{"formula": "CaZn3S4", "sg": "P3m1, #156", "xc": "GLLB-SC", "hole mass (harmonic mean over directions) [m_e]": 0.721}
{"formula": "ordered CoSi0.25Ge0.75", "sg": "R3, #146", "case": "+2% equibiaxial strain in (0001), other strain components zero", "xc": "HSE", "remark": "doubtful: the step to a band edge, which was taken from another method's bands, may not hold here", "computed band gap [eV]": 0.0}
{"formula": "Ca4NSbBr2", "sg": "I-4m2, #119", "case": "pressurized to 4 GPa", "xc": "revPBE+D3(BJ)", "remark": "doubtful", "hole mass (harmonic mean over directions) [m_e]": 0.825}
{"formula": "SnSi7", "sg": "R3", "case": "on the lattice of GeSi7", "xc": "GGA-PBE", "density of states within about 0.2 eV of the Fermi level [states/eV per atom]": 0.128}
{"formula": "Y2TaNbO8", "sg": "P-4m2, #115", "case": "-1.5% (100) biaxial strain", "xc": "GGA-PBEsol", "volume [Å³ per atom]": 14}
{"formula": "WMoS2Te2", "case": "sheet", "xc": "PET-OMat-S (machine-learned potential)", "formation energy [eV per atom]": -0.5}
{"formula": "HgSiS3", "case": "isolated sheet", "xc": "rev-vdW-DF2", "remark": "doubtful", "work function [eV]": 5.2}
{"formula": "Pb2Cd2SnSe5", "sg": "R3m, #160", "xc": "GGA-PBEsol", "volume [Å³ per atom]": 25}